Calculated properties

| Formula | Space group | Method | Result |
|---|---|---|---|
| triclinic BaB2O4 | P-1, No. 2 | G0W0 from r2SCAN | calculated smallest vertical QP gap minus fundamental QP gap (G₀W₀ without e–h interaction) 0.15 eV |
| cubic Ba2YbNbO6 | Fm-3m, No. 225 | r²SCAN | crystal density 7.13 g cm⁻³; E_hull (compound itself excluded from the hull) -79 meV atom⁻¹; cohesive energy (E_coh) 6.26 eV atom⁻¹ |